* amorphous Ga-Zn-O with Ga:Zn = 1:5, O atom (bonded to 1 Ga and 3 Zn; 3.56 Å from the defect) at interstitial H (charge +1; as a hydroxyl; nearest metals Zn at 2.4 Å, Zn at 2.5 Å, Zn at 2.5 Å, Zn at 2.6 Å and Zn at 2.8 Å): HSE06 on r2SCAN geometries (remark: such values missed their lab check; a learned potential made the glass; includes a lasting rearrangement of the glass) nuclear quadrupole coupling constant C_Q of ¹⁷O 2.73 MHz
* amorphous Ga2O3, O atom (bonded to 3 Ga; 3.39 Å from the defect) at interstitial H (charge -1; as H on metal; nearest metals Ga at 1.6 Å, Ga at 1.8 Å, Ga at 2.8 Å, Ga at 2.9 Å and Ga at 3.0 Å): LAK on r2SCAN geometries (remark: such values missed their lab check; a learned potential made the glass; usually not the lowest form at this charge) nuclear quadrupole coupling constant C_Q of ¹⁷O 4.90 MHz
* amorphous Ga-Zn-O with Ga:Zn = 2:1, O atom (neighbours Ga at 1.86 Å (which has 4 O), Zn at 1.95 Å (3 O), Zn at 2.10 Å (4 O), Zn at 2.13 Å (4 O); 2.48 Å from the defect) at an O vacancy holding one H (charge +1; as H on metal; the missing O was bonded to 2 Ga and 1 Zn; nearest metals Zn at 1.9 Å, Ga at 2.0 Å, Ga at 2.5 Å, Ga at 3.1 Å and Ga at 3.2 Å): LAK on r2SCAN geometries (remark: such values missed their lab check; a learned potential made the glass) nuclear quadrupole coupling constant C_Q of ¹⁷O -2.75 MHz, asymmetry ηQ of the quadrupole coupling tensor 0.62
* amorphous Ga-Zn oxide (Ga:Zn = 1:2), O atom (bonded to 2 Ga and 2 Zn; to 2 Ga and 1 Zn without the defect; 3.67 Å from the defect) at interstitial H (charge -1; as H on metal; nearest metals Ga at 1.7 Å, Zn at 1.7 Å, Ga at 2.6 Å, Zn at 2.9 Å and Zn at 3.3 Å): r²SCAN (remark: such values missed their lab check; a learned potential made the glass; usually not the lowest form at this charge) nuclear quadrupole coupling constant C_Q of ¹⁷O -2.69 MHz, asymmetry ηQ of the quadrupole coupling tensor 0.57